Computed values

Crystal  Space group  System  Method  Calculated widest DOS gap near the Fermi level E_F [eV]  Calculated occupied-unoccupied gap [eV]
Sr2ZrSnO6  P21/c  Bi substituting for Sn, 1 in 4  DD-PBE0  2.306  0.000